Calculated properties

crystal, space group, system, method, remark, result
trigonal Zr3NbAl2C2, #156, -, PET-OMat-S (machine-learned potential), -, lowest optical-branch frequency at the BZ center (negative for an imaginary mode) 68.58 cm-1
Sr2Pt3LiAs4, P-4m2, -, DFT-PBEsol, -, lowest optical-branch frequency at the BZ center (negative for an imaginary mode) 50.24 cm-1
orthorhombic Fe4Co3Mn, #47, -, PET-OMat-S (machine-learned potential), -, lowest optical-branch frequency at the BZ center (negative for an imaginary mode) 155.4 cm-1
tetragonal Zr3Pd5, #123, -, PET-OMAD-S (machine-learned potential), -, lowest optical-branch frequency at the BZ center (negative for an imaginary mode) 57.90 cm-1
orthorhombic HfV2N2, #71, -, PET-OMAD-S (machine-learned potential), -, lowest optical-branch frequency at the BZ center (negative for an imaginary mode) 131.1 cm-1
rhombohedral NaLi2MoF6, #148, -, SevenNet-l3i5 (machine-learned potential), -, lowest optical-branch frequency at the BZ center (negative for an imaginary mode) 102.6 cm-1
orthorhombic HfZrO2Se2, #25, under 5 GPa pressure, DFT-PBEsol, -, lowest optical-branch frequency at the BZ center (negative for an imaginary mode) 49.65 cm-1
Cs2PbF6, Fm-3m, -, DFT-r2SCAN, -, lowest optical-branch frequency at the BZ center (negative for an imaginary mode) 43.36 cm-1; average electronic part of the relative permittivity 2.144; orientationally averaged refractive index in the long-wavelength limit 1.464; birefringence (n_e − n_o) 0.000
hexagonal Sc3SnN2, #194, -, DFT-PBEsol, -, lowest optical-branch frequency at the BZ center (negative for an imaginary mode) 59.88 cm-1
tetragonal CoPd4Ni2Cu, #99, -, PET-OMat-S (machine-learned potential), -, lowest optical-branch frequency at the BZ center (negative for an imaginary mode) 63.99 cm-1
monoclinic Sn2Sb2O7, #12, -, SevenNet-0 (machine-learned potential), -, lowest optical-branch frequency at the BZ center (negative for an imaginary mode) 49.82 cm-1
TiPo, P63/mmc, -, DFT-PBEsol, -, lowest optical-branch frequency at the BZ center (negative for an imaginary mode) 75.83 cm-1
orthorhombic La2AlSi, #38, -, PET-OMat-S (machine-learned potential), -, lowest optical-branch frequency at the BZ center (negative for an imaginary mode) 77.13 cm-1
Sr2ZrPbO6, C2/m, -, DFT-PBEsol, -, lowest optical-branch frequency at the BZ center (negative for an imaginary mode) 61.41 cm-1
cubic Ir2HgGa, #225, -, DFT (LDA), -, lowest optical-branch frequency at the BZ center (negative for an imaginary mode) 104.3 cm-1
tetragonal CSe2, #136, under 6 GPa pressure, DFT (LDA), -, lowest optical-branch frequency at the BZ center (negative for an imaginary mode) 47.02 cm-1
antiperovskite La3InN, #221, biaxially strained by +4.5% in the (001) plane, AM05, -, lowest optical-branch frequency at the BZ center (negative for an imaginary mode) 76.28 cm-1
triclinic C8H6F3NO, #2, under 1.5 GPa pressure, PET-OMat-S+D3(BJ) (machine-learned potential), -, lowest optical-branch frequency at the BZ center (negative for an imaginary mode) 53.23 cm-1
cubic Y2AuCd, #225, -, PET-MAD-S 1.6 (machine-learned potential), -, lowest optical-branch frequency at the BZ center (negative for an imaginary mode) 44.12 cm-1
triclinic C18H12N6NiS4, #2, -, r2SCAN+D3(BJ), -, lowest optical-branch frequency at the BZ center (negative for an imaginary mode) 48.93 cm-1
monoclinic Mn2Fe5Pd3, #10, -, MACE-MPA-0 (machine-learned potential), -, lowest optical-branch frequency at the BZ center (negative for an imaginary mode) 56.73 cm-1
hexagonal MnFe3, #194, -, DFT-r2SCAN, doubtful, lowest optical-branch frequency at the BZ center (negative for an imaginary mode) 51.78 cm-1
tetragonal W3CoNi4, #123, -, PET-OMat-S (machine-learned potential), -, lowest optical-branch frequency at the BZ center (negative for an imaginary mode) 64.20 cm-1
MoSn2, Fddd, -, DFT-PBEsol, -, lowest optical-branch frequency at the BZ center (negative for an imaginary mode) 73.31 cm-1